Simulation summary

## adsorbate-free Co(0001) surface, ordered monolayer of the thiol C12H23F3S (R-SH → RS* + ½ H2, R = 12,12,12-trifluorododecyl), 3.81 molecules per square nanometre, with 1 in the computational cell
r2SCAN+rVV10 on rev-vdW-DF2 geometries results
remark: not checked against measurements; uncertain by about 0.2 μB
change in the ferromagnetic slab's spin moment on coating: 0.1 μB per molecule